crystal; case; functional; average distance between the defect Si atom and 4 neighboring N atoms [Å]
AlN (aluminum nitride); Zn_{Al}-Si_{Al}, C1 geometry, q = 0; HSE06 at r²SCAN's lattice; 1.771